{"compound": "Ca3MgO4", "space_group": "#65", "method": "r²SCAN", "lattice constant a [Å]": 6.602, "lattice constant b [Å]": 9.329, "lattice constant c [Å]": 3.302, "density [g/cm³]": 3.406, "mean distance to the nearest neighbour [Å]": 2.299, "mean distance from Ca to its 6 nearest neighbours [Å]": 2.357}
{"compound": "ilmenite LiNbO3", "system": "+2% biaxial strain in the (11-20) plane, other dimensions held", "method": "optB88-vdW", "energy relative to the unstrained cell [meV/atom]": 5.000, "mean in-plane stress, positive in tension [GPa]": 3.359}
{"compound": "ScGa3Se4Te2", "space_group": "#5", "method": "r²SCAN", "remark": "doubtful: the cell and its end members may not have kept one structure", "energy of mixing from Sc2Se2Te and Ga2Se2Te in the Immm structure [meV/atom]": 58.22}
{"compound": "AgHgBi2As2", "space_group": "#6", "method": "optPBE-vdW", "computed band gap [eV]": 0.00}
{"compound": "CoNi3Fe2", "space_group": "#10", "method": "SevenNet-l3i5 (machine-learned potential)", "shear modulus (Hill average) [GPa]": 77.31, "Young's modulus (Hill average) [GPa]": 205.6, "Poisson's ratio (Hill average)": 0.330, "longitudinal speed of sound in a polycrystal [km/s]": 5.970, "transverse speed of sound in a polycrystal [km/s]": 3.007, "elastic Debye temperature [K]": 448.4}
{"compound": "TaAgCu2", "space_group": "#139", "system": "on the lattice of TaRuCu2", "method": "vdW-DF", "computed band gap [eV]": 0.00}
{"compound": "MgB2SeS3", "space_group": "Cm", "system": "+0.75% biaxial strain in the (100) plane", "method": "PET-OMat-S+D3(BJ) (machine-learned potential)", "lowest optical phonon at the zone centre (negative if imaginary) [cm⁻¹]": 87.53}
{"compound": "Ta3NbCN3", "space_group": "#6", "method": "v2-sregTM", "computed band gap [eV]": 0.00}
{"compound": "Al3P2As", "space_group": "P3m1", "method": "GFN1-xTB (tight binding)", "elastic constant C44 [GPa]": 29.80, "Poisson's ratio (Hill average)": 0.286, "Vickers hardness (empirical estimate) [GPa]": 5.214, "longitudinal speed of sound in a polycrystal [km/s]": 6.407, "transverse speed of sound in a polycrystal [km/s]": 3.506, "elastic Debye temperature [K]": 418.8}
{"compound": "Rh2O3(II)-type Ga2O3", "system": "+2% uniaxial strain along [001]", "method": "HSE06", "lowest optical phonon at the zone centre (negative if imaginary) [cm⁻¹]": 136.0}
{"compound": "Rb2NbSeCl5", "space_group": "I4mm", "system": "at 2 GPa", "method": "r²SCAN", "change in volume [%]": -9.540}
{"compound": "Heusler ZrPd2Al", "method": "EAM (force field)", "remark": "without LO-TO splitting", "highest zone-center phonon frequency [cm-1]": 215}
{"compound": "In4NP2As", "space_group": "#156", "method": "HSE06", "formation energy [eV/atom]": -0.08}
{"compound": "Si3GeSn2", "space_group": "P3m1", "system": "-0.75% biaxial strain in the (0001) plane", "method": "HSE06", "lattice constant a [Å]": 4.108, "lattice constant c [Å]": 10.19, "density [g/cm³]": 4.398, "mean distance to the nearest neighbour [Å]": 2.468, "shortest distance from Ge to its first shell of neighbours [Å]": 2.486, "longest distance from Ge to its first shell of neighbours [Å]": 2.653}
{"compound": "ordered MgS0.2Se0.8", "space_group": "#71", "method": "r²SCAN", "lattice constant a [Å]": 3.823, "lattice constant b [Å]": 5.414, "lattice constant c [Å]": 19.14, "density [g/cm³]": 3.936, "mean distance to the nearest neighbour [Å]": 2.680, "shortest distance from Se to its first shell of neighbours [Å]": 2.693}
{"compound": "double perovskite Sr2AlTaO6", "space_group": "Fm-3m", "method": "HSE06", "volume [Å³/atom]": 11.8}